{"formula": "orthorhombic TiV2Ir", "sg": "Ama2", "case": "(110) surface, 3.9-Å-thick slab", "xc": "DFT (PBEsol)", "computed bandgap energy [eV]": 0.0}